First-principles data

| Crystal | Space group | Functional | Result |
|---|---|---|---|
| IrS4 | P2_1/c | r2SCAN+rVV10 | layer exfoliation energy 23.6 meV Å⁻²; E_exf 71 meV/atom; Fermi-level DOS of the isolated layer 0.43 per eV per atom; Φ_monolayer 5.91 eV; layer thickness z_max − z_min from atomic coordinates 3.54 Å |
| ScH2Br | R-3m | r2SCAN+rVV10 | layer exfoliation energy 16.8 meV Å⁻²; E_exf 22 meV/atom; exfoliation energy from a more stable stacking 17.1 meV Å⁻²; monolayer ionization potential 4.35 eV |
| ScPSe4 | C2/m | r2SCAN+rVV10 | layer exfoliation energy 15.8 meV Å⁻²; E_exf 61 meV/atom; monolayer ionization potential 6.13 eV; E_vac − E_CBM (monolayer) 4.94 eV; layer thickness z_max − z_min from atomic coordinates 4.31 Å |
| TaScS4 | P2/m | r2SCAN+rVV10 | layer exfoliation energy 19.8 meV Å⁻²; E_exf 72 meV/atom; monolayer ionization potential 6.39 eV; E_vac − E_CBM (monolayer) 5.97 eV |